DFT results

Calculations on a two-dimensional crystal of SnZrTe2S2 with HSE06 (remark: doubtful: this k-mesh is coarse for a metal) yield an electron work function of 5.50 eV.
Calculations on a (010)-oriented HgCd3MgTe5 surface (Cm) (9.2 Å film) with PBEsol yield a VBM depth below vacuum of 5.32 eV.